1. Pd4FeNb (Cmmm): r2SCAN enthalpy of formation -0.27 eV atom⁻¹
2. Ru2UAc (R-3m): r2SCAN U local moment 0.69 μB, Ru local moment -0.17 μB
3. K5H3S5O14 (C2/m): r²SCAN shifted to the HSE06 gap direct-transition absorption onset at α = 1 × 10⁴ cm⁻¹ 5.24 eV, computed absorption onset energy minus bandgap 0.03 eV, direct-transition absorption onset at α = 10 × 10⁴ cm⁻¹ 5.24 eV, direct contribution to the absorption coefficient at 589 nm 0.00 per μm, ideal solar conversion efficiency of a 0.5 micron thick PV cell without phonon-assisted absorption 0.0 %
4. PuAc3K4Te8 (R-3m): r²SCAN+rVV10 minimum Pu–Te interatomic distance 3.21 Å, minimum Ac–Te interatomic distance 3.32 Å, minimum K–Te interatomic distance 3.51 Å
5. AgAsSe (P21): r2SCAN Se 4p-band center vs. E_F (occupied states) -3.11 eV
6. Al4Ga5Zn (I4): r2SCAN average Zn Bader charge -0.58 e, average Ga Bader charge -0.56 e, average Al Bader charge 0.85 e
7. IrMgGe (Pnma): r2SCAN average imaginary part of the interband relative permittivity (800–2500 nm) 18
8. ErCsSiS4 (P212121): r²SCAN+rVV10 (remark: 4f levels left out) computed band gap 3.30 eV
9. Sn3GaRh2Ca2 (Cm): r2SCAN elastic stiffness constant C46 2.8 GPa
10. Sr3VB3O9 (R-3): r²SCAN+U enthalpy of formation -3.03 eV atom⁻¹
11. Zn2Ca2Sr5 (Cmce): r2SCAN Zn–Zn nearest-neighbor distance 2.46 Å, minimum Sr–Zn interatomic distance 3.34 Å, minimum Sr–Ca interatomic distance 4.06 Å
12. AuNi2Mg2Sc5 (P4/mbm): r2SCAN magnesium electric field gradient (V_zz) 0.57 ×10²¹ V/m², Mg-site field-gradient asymmetry parameter 0.78, absolute value of the nuclear quadrupole coupling constant of magnesium 2.76 MHz, highest zero-field quadrupole resonance frequency of the Mg nuclei 0.757 MHz, nickel electric field gradient (V_zz) 5.39 ×10²¹ V/m², Ni-site field-gradient asymmetry parameter 0.93
13. C16H24MnN6O10S4 (P-1): r²SCAN+rVV10 computed band gap 1.91 eV
14. Zn5AuAg4 (P4/mmm): r2SCAN ħω_p (intraband, unscreened) 8.89 eV, minimum Drude plasma frequency over polarization directions 8.58 eV, plasmonic FOM (−Re ε/Im ε) at 633 nm 3.2, absorptance averaged over the solar spectrum in the opaque limit 17 %, luminous transmittance of a 10 nm thick film 42 %, width of the hyperbolic frequency range 0.00 eV
15. AcZnAsO (P4/nmm): r²SCAN shifted to the HSE06 gap n_⊥c (λ = 589 nm) 3.30, refractive index for 589 nm light polarised parallel to the c-axis 2.93
16. C14H14O4 (P21): HSE06 computed band gap 4.98 eV